Computed values

Q: What does HISS give for a monoclinic Pt4Fe3Ti2(001) slab [C2/m] (slab thickness = 7.7 Å)?
A: The work function is 4.13 eV.